According to DFT-HSE06, a single N-for-O substitution in an amorphous oxide with cation composition In:Ga:Zn = 1:1:4 (O site originally coordinated by Ga (1.82 Å) and two Zn (1.90 and 1.94 Å)) (remark: a learned potential made the glass; not checked against measurements, and a related check on crystals missed; the RPA puts such levels lower in energy; one site in one model) has an E_c − ε(-/+) of 0.71 eV.
According to HSE06//r2SCAN+rVV10, the reaction OH(surface) + 1/2 Cl2(g) → Cl(surface) + 1/2 O2(g) + 1/2 H2(g) on rearranged OH-terminated amorphous SiO2 with 4.1 OH/nm² replaced by Cl (lateral cell area of 1.45 nm²) (remark: not checked against measurements; a rebuilt layer, which a real surface needn't reach; one patch of a glass that a learned potential made) has a mean reaction energy between zero coverage and this coverage of 1.87 eV.
At the r2SCAN+rVV10 level, the monoclinic P21/c phase of ZrO2 with 12.5% of its cations replaced by Ce plane by plane in adjacent cation planes normal to a of the polar phase (σ = 0, Zr28Ce4O64 supercell) shows an average effective coordination number of Ce of 6.7, an average bond distance of Ce to its bonded neighbors of 2.257 Å, an average effective coordination number of Zr of 6.7, an average bond distance of Zr to its bonded neighbors of 2.148 Å, an average effective coordination number of O of 3.4 and an average bond distance of O to its bonded neighbors of 2.159 Å.
According to DFT-r2SCAN, P_Ta in a-Ta4N5 (averaged over sites) (remark: a learned potential made the glass) has a P Bader charge of 1.10 e, a Bader volume of P of 12.9 Å^3, an on-site magnetic moment of P of 0.0 μB and a minimum interatomic distance to P of 1.70 Å.
At the a collision-limit estimate on CCSD(T)//PBE0-D3(BJ) with Lindemann falloff level, the gas-phase reaction CH3CCN(CH3)CH3 → CH3CCNCH3 + CH3 (remark: not checked against measurements) shows a lg(k_upper / s⁻¹) at 300 °C, 100 Pa of N2 of -5.9.
According to transition-state theory on r2SCAN+rVV10, the reaction Mo(CO)6 → Mo(CO)5* + CO at a full inhibitor layer of hexafluoroacetylacetone (enol) (bound by Hhfac + OH* → C5HO2F6* + H2O; 2.7 per nm²) on amorphous Al2O3 with 7.2 OH per nm² (1.11 nm² cell, gas at 10 Pa) (remark: not checked against measurements; from a constrained structure, not a true saddle; one patch of a glass that a learned potential made; the final products' energy is unknown; the slab has a lower form; with estimated vibrations) has a log10(net TOF / s⁻¹) at 150 °C, without competing reactions of -77.6, a log10(net TOF / s⁻¹) at 250 °C, without competing reactions of -62.8 and a log10(net TOF / s⁻¹) at 350 °C, without competing reactions of -52.8.
At the TASK level, an O vacancy near the interface of amorphous Al2O3 on amorphous InGaZn4O7 (2.2 Å into the amorphous InGaZn4O7 from interface 1, at a site bonded to 4 Zn) (remark: one site in one model; a lower structure may be missing; the same calculation in HSE06 missed its lab check) shows a disproportionation energy U_eff for 2 D^q → D^(q+1) + D^(q−1), q = +1 of -0.60 eV.
At the DFT-HSE06 level, chlorine incorporated in place of oxygen in an amorphous In-Ga-O network (In-to-Ga ratio of 1 to 5) (O site, d(Ga–O) = 1.85, 1.86 Å and d(In–O) = 2.18 Å in the defect-free cell) (remark: a learned potential made the glass; not checked against measurements; one site in one model; includes a lasting rearrangement of the glass) shows an E_c − ε(-/+) of -0.55 eV.
At the DFT-r2SCAN level, orthorhombic (oIII, Pca2_1) Hf0.5Zr0.5O2 with 4.69% of its oxygen sites left vacant without charge compensation (0 GPa, Hf16Zr16O61 quasirandom supercell, single configuration, single domain, 1-axis on the long axis, 3-axis on the polarization vector as defined from cubic fluorite) (remark: not checked against measurements) shows a piezoelectric charge coefficient (d33) of -4.0 pm/V, a piezoelectric charge coefficient (d31) of -2.2 pm/V, a piezoelectric charge coefficient (d32) of -1.9 pm/V, a piezoelectric charge coefficient (d15) of -2.6 pm/V, a piezoelectric charge coefficient (d24) of 7.4 pm/V and a d33,f piezo coefficient of a clamped thin film (c-axis direction) of -5.33 pm/V.
According to DFT-r2SCAN, Ca/Zr co-substituted wurtzite AlN with cation-site fractions of 8.33% Ca and 8.33% Zr ((0001) film, biaxial strain ε = -3%, one Al40Ca4Zr4N48 quasirandom cell, no domain walls) (remark: the same calculation in r2SCAN+rVV10 missed its lab check) has an effective d33 of a film clamped by its substrate, along the film normal of 2.82 pm/V.
According to CCSD(T)//ωB97X-D3(BJ), the gas-phase dissociative electron attachment e⁻ + AsHEt → AsEt⁻ + H (remark: not checked against measurements) has a 0 K thermochemical threshold energy of 2.07 eV.
At the PBEsol on rescaled r2SCAN geometries level, a neutral niobium-site vacancy in cubic niobium carbide (NbC) (Fm-3m) (referenced to elemental Nb) (remark: not checked against measurements; the defect's cell may have distorted, which slightly raises its energy) shows an E_form of 5.09 eV.